Calculated properties

PET-MAD-S 1.6 (machine-learned potential) predicts that V6AlSn (space group P-3, #147) has a compression modulus of 155 GPa.